First-principles data

Compound	Symmetry	Method	Result
tetragonal Mg3In	I4/mmm	r²SCAN	E_f -0.1 eV atom⁻¹
tetragonal Zr2RuGa8	P4/mmm	r²SCAN	CIE 1976 lightness 77; a* (CIELAB colour) 3; b* -2; chroma in the CIE L*a*b* colour space 4
ScHfNiCu	F-43m	r²SCAN	minimum hafnium–nickel bond distance d_min 2.76 Å; minimum scandium–copper bond distance d_min 2.76 Å; minimum scandium–nickel bond distance d_min 2.76 Å
orthorhombic Ni3Cu	Cmmm	r²SCAN	d(log moment)/d(log volume) 1.14; B 204 GPa